DFT results

[SevenNet-l3i5 (machine-learned potential)] Sr₂NbTiO₆ [P4/mmm], (001) biaxial strain, ε = -1%: volume = 12.8 Å³ per atom